DFT-LDA predicts that ordered In0.2Ga0.4Al0.4P [Imm2, No. 44] (-3.6% (010) biaxial strain) has a volume of 19.9 Å³/atom.
DFT (PBE) predicts that Li3AgCl3Br [I4mm, No. 107] (ε_[110] = -1%, uniaxial) has a lowest optical phonon at the zone centre (negative if imaginary) of 43.65 cm⁻¹ and a mean electronic relative permittivity of 3.347.